DFT (r2SCAN) gives melt-quenched amorphous 43.8ZnO·31.2GeO2·20.8SiO2·4.2In2O3 (remark: a learned potential made the glass) a static dielectric constant of 9.42.
r²SCAN+rVV10 predicts that melt-quenched amorphous Si0.56Y0.3Al0.14O1.339N0.294 (remark: a learned potential made the glass) has a material density of 3.531 g/cm3, a Young's modulus E of 112 GPa, an average coordination number of the cations of 4.79, a mean nearest-neighbour bond distance of 1.957 angstrom and an energy of formation of -2.90 eV atom⁻¹.
r²SCAN+rVV10 gives melt-quenched amorphous 85.1SiO2·14.9B2O3 (remark: a learned potential made the glass) a material density of 2.170 g/cm3, a Young's modulus E of 54.6 GPa, an average coordination number of the cations of 3.74, a mean nearest-neighbour bond distance of 1.569 angstrom and an energy of formation of -2.85 eV atom⁻¹.
r²SCAN+rVV10 gives amorphous As5Te50S45 (remark: a learned potential made the glass) a Young's modulus E of 15.5 GPa, a mean number of nearest neighbours of 2.16 and an energy of formation of 0.115 eV atom⁻¹.
r²SCAN+rVV10 gives amorphous Ge27Se45Te28 (remark: a learned potential made the glass) a material density of 4.627 g/cm3, a Young's modulus E of 15.5 GPa, a mean number of nearest neighbours of 2.54, a mean nearest-neighbour bond distance of 2.479 angstrom and an energy of formation of -0.103 eV atom⁻¹.
r²SCAN+rVV10 gives melt-quenched amorphous B29C36H35 (density 1.654 g/cm³) (remark: a learned potential made the glass) a Young's modulus E of 101 GPa, a mean number of nearest neighbours of 3.89, a mean nearest-neighbour bond distance of 1.605 angstrom, an energy of formation of 0.152 eV atom⁻¹ and a scalar pressure of 1.2 GPa.
r²SCAN with HSE06's shift predicts that amorphous Ge13P10S40Te37 (remark: a learned potential made the glass; this method failed a lab check: Tauc gap, between like materials) has a calculated E_Tauc of 1.02 eV.
r²SCAN+rVV10 gives melt-quenched amorphous Ge5Te55Se40 (remark: a learned potential made the glass) a material density of 5.211 g/cm3, a Young's modulus E of 17.7 GPa, a mean number of nearest neighbours of 2.27, a mean nearest-neighbour bond distance of 2.635 angstrom and an energy of formation of 0.0598 eV atom⁻¹.
DFT (r2SCAN) gives melt-quenched amorphous 57.1ZrO2·14.3La2O3·28.6TiO2 (remark: a learned potential made the glass) a static dielectric constant of 26.2.
DFT (r2SCAN) gives melt-quenched amorphous 64ZnO·20SnO2·16SiO2 (remark: a learned potential made the glass) a static dielectric constant of 12.2.
a learned potential gives melt-quenched amorphous Ta0.4Si0.35Y0.25O1.038N0.692 a mass density ρm of 5.861 g/cm3, a number density of 73.67 atoms/nm³ and an average coordination number of the cations of 5.215.
DFT (r2SCAN) gives amorphous Hf85Zr15 oxynitride with 50% N (remark: a learned potential made the glass) a static dielectric constant of 26.1.